Computed values

At the LAK on r2SCAN geometries level, an O atom (bonded to 1 In and 2 Ga; to 1 In, 2 Ga and 1 Zn without the defect; 2.85 Å from the defect) at an O vacancy (charge +2; the missing O was bonded to 2 In and 2 Ga; nearest metals In at 2.3 Å, Ga at 2.5 Å, In at 2.6 Å, Ga at 3.0 Å and Ga at 3.3 Å) in amorphous InGaZnO4 of low density (5.53 g/cm³) (remark: such values missed their lab check; a learned potential made the glass) shows a ¹⁷O NMR quadrupolar coupling parameter C_Q of 5.10 MHz.
According to r2SCAN+rVV10//rev-vdW-DF2, SiHCl3(ads) → SiCl3(ads) + H(ads) on Si-terminated Mo3Si(110) (remark: the same calculation in rev-vdW-DF2 missed its lab check; the saddle is mainly another motion than the bond's breaking; the top lies below the separated reactants or products) has an energy barrier for the surface reaction from the adsorbed initial state of -0.01 eV and a transition-state energy relative to the gas-phase reactant of -0.53 eV.
According to HSE06-D3(BJ)//r2SCAN+rVV10, the reaction N-H* + N-SiH2Cl* → (N)2SiH2* + HCl (later ligand exchange; following N-H* + SiH2Cl2 → N-SiH2Cl* + HCl; the grafted Si is bonded to one NH of the surface) on β-Si3N4(0001) with 6.0 surface NH2 and 6.0 surface NH species per square nanometre (1.50 nm² supercell) (remark: r2SCAN+rVV10 missed its lab check on barriers; may be largely strain) has an energy barrier of 1.76 eV.
At the harmonic transition-state theory on r2SCAN+rVV10//rev-vdW-DF2 level, the reaction NbCp(CO)3* → Nb(CO)3* + (Cp)* on Si-terminated NbSi2(10-12) (remark: the same calculation in rev-vdW-DF2 missed its lab check on barriers; the surface itself rearranges; the saddle has no imaginary mode on a rigid slab; the barrier may be too low, as DFT didn't follow the whole path; the barrier may be far too high, as the path may not begin at the reactant's lowest pose; DFT didn't follow the whole path) shows a log10(kf/s⁻¹) at 200 °C of -4.7, a log10(kf/s⁻¹) at 300 °C of -1.7 and a log10(kf/s⁻¹) at 400 °C of 0.5.
At the r2SCAN+rVV10 on rescaled rev-vdW-DF2 geometries level, P in place of one Ta atom 4.2 Å below the Si-terminated TaSi2(10-12) surface (P relaxes off the site) (remark: the same calculation in rev-vdW-DF2 missed its lab check on pure metals; metastable, as a structure with a displaced host atom lies lower) shows a P-on-Ta defect formation energy E_f (chemical potentials: gas-phase PH3 − 3/2 H2 for P, elemental solid for Ta) of 4.13 eV.
At the scalar-relativistic PBE0 level, a pair of neutral Be and Ta atoms in vacuum (state: lowest found, energy reference: free atoms) (remark: not checked against measurements; lacks spin-orbit coupling, which matters here) shows a potential energy of interaction with the atoms 0.7 Å apart of 157.3 eV, a potential energy of interaction with the atoms 0.8 Å apart of 95.63 eV, a potential energy of interaction with the atoms 0.9 Å apart of 58.49 eV, a potential energy of interaction with the atoms 1 Å apart of 36.06 eV, a potential energy of interaction with the atoms 1.1 Å apart of 22.63 eV and a potential energy of interaction with the atoms 1.2 Å apart of 14.63 eV.
According to r2SCAN on r2SCAN+rVV10 geometries, polar orthorhombic Pca2₁ Hf0.5Zr0.5O2 with Y on an Hf site paired with a vacant O site at the 180° domain wall on (100) (with the tetragonal pattern reversed and the polar layers in register, cations ordered in planes that alternate along c, charge +1, defect at (0, 0, 0) and (-0.25, -0.25, 0.25) of the non-polar parent's cell, 3-fold O site, one defect per 51 Å² of wall, wall moving with oxygen crossing the cation plane) (remark: not checked against measurements) has a domain-wall motion barrier without the defect, for the same wall area of 0.105 eV.
According to r2SCAN on HSE06 geometries, a nearest-neighbor Pd_Si–H_i pair in diamond cubic Si [Fd-3m, #227] (charge 0, spin 1/2, about C1 symmetry, nucleus: Si with 3 Si at 2.33 to 2.37 Å, 1 Pd at 2.41 Å and 1 H at 2.57 Å, with the most spin) has a ∫(ρ↑ − ρ↓) dV over the atom's Voronoi cell of 0.226 electrons.
At the r2SCAN+rVV10 level, monolayer GeS (SnS type) (biaxial strain of -4%, optimized from a polar starting geometry) (remark: not checked against measurements) shows a shortest Ge–S interatomic distance for Ge with 5 neighbours of 2.37 Å and a longest Ge–S contact around Ge in 5-fold coordination of 3.28 Å.
According to hybrid DFT (HSE06), a nearest-neighbor F_O–V_Zn pair in wurtzite ZnO (charge +1, spin 1, about Cs symmetry, nucleus: F with 3 Zn at 2.05 to 2.06 Å, part of the defect, 3.61 Å from the atom with the most spin) has a ∫(ρ↑ − ρ↓) dV over the atom's Voronoi cell of 0.001 electrons and a PAW-sphere p spin population of the atom of 0.001 electrons.
At the HSE06 on r2SCAN geometries level, a Zn atom (bonded to 4 O; to 5 O without the defect; 3.63 Å from the defect) at interstitial H (charge -1; as a hydroxyl; nearest metals Zn at 2.6 Å, In at 2.6 Å, Zn at 3.0 Å, In at 3.0 Å and In at 3.2 Å) in a-In–Ga–Zn–O with cation ratio In:Ga:Zn = 5:1:3 (remark: such values missed their lab check; a learned potential made the glass; it may ionize in a larger cell; metals trap two of the electrons, and in HSE06 such forms are almost never as stable as charge +1; includes a lasting rearrangement of the glass) shows a ⁶⁷Zn C_Q of 29.2 MHz.
According to r2SCAN+rVV10, a free-standing (010) film of 6 cation layers cut from non-polar orthorhombic (Pbcn) Hf0.5Zr0.5O2 (indexed on a 4.9 × 5.7 × 5.2 Å cell, Hf and Zr in alternate planes, with 2 H2O taken up on each face per 26 Å² cell) (remark: not checked against measurements; it may have no barrier to the lower form; sensitive to the arrangement of H; only metastable) has an interplanar spacing of cation planes 1 and 2, indexed from the surface with the higher vacuum energy level of 2.888 Å, an interplanar spacing of cation planes 2 and 3, indexed from the surface with the higher vacuum energy level of 2.864 Å, an interplanar spacing of cation planes 3 and 4, indexed from the surface with the higher vacuum energy level of 2.857 Å, an interplanar spacing of cation planes 4 and 5, indexed from the surface with the higher vacuum energy level of 2.860 Å and an interplanar spacing of cation planes 5 and 6, indexed from the surface with the higher vacuum energy level of 2.880 Å.